compound  space group  system  method  remark  spin polarisation of the electronic states near the Fermi level [%]  maximum site-projected spin moment [Bohr magnetons]
vanadium(III) fluoride (VF3)  Pm-3m  -  DFT (r2SCAN)  -  100  1.660
Lu3Ni2O6  I4/mmm  on the lattice of La3Ni2O6  DFT (r2SCAN)  doubtful  -47.35  0.706